First-principles data

C15 Bi2Cs was studied in r2SCAN+rVV10, where its mean surface energy of the equilibrium shape equals 0.31 J/m², its share of the equilibrium shape on its main form of face equals 66 %, its flatness of the equilibrium shape equals 1, its elongation of the equilibrium shape equals 1, its sphericity of the equilibrium shape equals 0.97 and its formation energy of a 5 nm particle equals -0.313 eV per atom.
yttrium hypocarbide electride was studied in r2SCAN+D4, where its mean surface energy of the equilibrium shape equals 1.07 J/m², its flatness of the equilibrium shape equals 1.31, its elongation of the equilibrium shape equals 1 and its formation energy of a 5 nm particle equals -0.215 eV per atom.
Within r2SCAN+U+rVV10, BaLa2NiO5 (P-421m) is found to have a mean surface energy of the equilibrium shape of 0.61 J/m², a share of the equilibrium shape on its main form of face of 61 %, a flatness of the equilibrium shape of 2.98, an elongation of the equilibrium shape of 1, a sphericity of the equilibrium shape of 0.72 and a formation energy of a 5 nm particle of -2.883 eV per atom.
tetragonal Al14Ge2Na3 (I4/mmm, #139) was studied in r2SCAN+rVV10, where its mean surface energy of the equilibrium shape equals 0.54 J/m², its share of the equilibrium shape on its main form of face equals 59 %, its flatness of the equilibrium shape equals 2.93, its elongation of the equilibrium shape equals 1, its sphericity of the equilibrium shape equals 0.76 and its formation energy of a 5 nm particle equals 0.065 eV per atom.
W3SbSe5 (Cm) was studied in r2SCAN+rVV10, where its mean surface energy of the equilibrium shape equals 0.53 J/m², its share of the equilibrium shape on its main form of face equals 55 %, its flatness of the equilibrium shape equals 3.35, its elongation of the equilibrium shape equals 1.13, its sphericity of the equilibrium shape equals 0.71 and its formation energy of a 5 nm particle equals -0.255 eV per atom.
Dion–Jacobson layered perovskite Ba2CsO10Ta3 was studied in r2SCAN+rVV10, where its mean surface energy of the equilibrium shape equals 0.72 J/m², its share of the equilibrium shape on its main form of face equals 59 %, its flatness of the equilibrium shape equals 2.79, its elongation of the equilibrium shape equals 1, its sphericity of the equilibrium shape equals 0.76 and its formation energy of a 5 nm particle equals -3.118 eV per atom.
Within DFT (r2SCAN), tetragonal KO4YZr (P-421m, #113) is found to have a mean surface energy of the equilibrium shape of 0.60 J/m², a share of the equilibrium shape on its main form of face of 63 %, a flatness of the equilibrium shape of 3.27, an elongation of the equilibrium shape of 1, a sphericity of the equilibrium shape of 0.73 and a formation energy of a 5 nm particle of -3.250 eV per atom.
Within DFT (r2SCAN), layered perovskite strontium pyroniobate (Cmc21, #36) is found to have a mean surface energy of the equilibrium shape of 0.78 J/m² and a flatness of the equilibrium shape of 1.8.
La3O4(NO3) (P-1) was studied in DFT (r2SCAN), where its mean surface energy of the equilibrium shape equals 0.33 J/m², its share of the equilibrium shape on its main form of face equals 41 %, its flatness of the equilibrium shape equals 1.19, its elongation of the equilibrium shape equals 1.71, its sphericity of the equilibrium shape equals 0.80 and its formation energy of a 5 nm particle equals -2.614 eV per atom.
Within DFT (r2SCAN), tetragonal As2Hf2Na2O (I4/mmm, #139) (face: (0 0 1)) is found to have a mean surface energy of the equilibrium shape of 0.58 J/m², a share of the equilibrium shape on its main form of face of 59 %, a flatness of the equilibrium shape of 2.84, an elongation of the equilibrium shape of 1, a sphericity of the equilibrium shape of 0.77 and a formation energy of a 5 nm particle of -1.274 eV per atom.
Hf2BBi (P63/mmc) was studied in r2SCAN+rVV10, where its mean surface energy of the equilibrium shape equals 1.69 J/m², its share of the equilibrium shape on its main form of face equals 30 %, its flatness of the equilibrium shape equals 1.18, its elongation of the equilibrium shape equals 1, its sphericity of the equilibrium shape equals 0.94 and its formation energy of a 5 nm particle equals -0.330 eV per atom.
zircon-type hafnium(IV) silicate was studied in DFT (r2SCAN), where its mean surface energy of the equilibrium shape equals 1.41 J/m², its share of the equilibrium shape on its main form of face equals 53 %, its flatness of the equilibrium shape equals 1, its elongation of the equilibrium shape equals 1.42, its sphericity of the equilibrium shape equals 0.90 and its formation energy of a 5 nm particle equals -3.324 eV per atom.
CsTi6SnBi3 (C2/m) was studied in r2SCAN+rVV10, where its mean surface energy of the equilibrium shape equals 0.38 J/m², its share of the equilibrium shape on its main form of face equals 74 %, its flatness of the equilibrium shape equals 5.18, its elongation of the equilibrium shape equals 1, its sphericity of the equilibrium shape equals 0.59 and its formation energy of a 5 nm particle equals -0.260 eV per atom.
Within r2SCAN+rVV10, orthorhombic Cs2MgS2 (Ibam, #72) is found to have a mean surface energy of the equilibrium shape of 0.34 J/m², a share of the equilibrium shape on its main form of face of 31 %, a flatness of the equilibrium shape of 1.17, an elongation of the equilibrium shape of 1.78, a sphericity of the equilibrium shape of 0.88 and a formation energy of a 5 nm particle of -1.455 eV per atom.
hexagonal HfMg (P-6m2, #187) (face: (0 0 1)) was studied in r2SCAN+rVV10, where its mean surface energy of the equilibrium shape equals 1.37 J/m², its share of the equilibrium shape on its main form of face equals 30 %, its flatness of the equilibrium shape equals 1.33, its elongation of the equilibrium shape equals 1, its sphericity of the equilibrium shape equals 0.93 and its formation energy of a 5 nm particle equals 0.284 eV per atom.
orthorhombic CaHg2O2 (Cmc21, #36) was studied in DFT (r2SCAN), where its mean surface energy of the equilibrium shape equals 0.55 J/m², its share of the equilibrium shape on its main form of face equals 46 % and its flatness of the equilibrium shape equals 1.1.